Calculated properties

Task: estimate the rev-vdW-DF2 result for the band of the Si-O stretch of O bonded to Mo and Si (mixed with the Mo-O stretch of O bonded to Mo and Si; one mode per cell) at the reacting site after the step O-MoCl4* + H2S → O-MoCl3(SH)* + HCl (earlier: MoCl5 binds at O-H and loses Cl as HCl) on (101) surface of α-cristobalite SiO$_2$ with 4.9 Q³ silanols/nm² (supercell cross-section 1.6 nm²) (remark: such values missed their lab check in r2SCAN+rVV10; the product may have lower forms).
Answer: harmonic vibrational wavenumber ν̃ 922 cm^-1